Calculated properties

As3P in No. 160
functional: r2SCAN, for the best-conducting or the mean polarisation
interband onset energy (interband ε₂ = 1, best-conducting or average polarisation): 0.45 eV

FIRa in No. 129
functional: r2SCAN+rVV10
calculated density: 6.75 g/cm^3
energy above the convex hull of competing phases: -75 meV per atom
E_coh: 4.51 eV atom⁻¹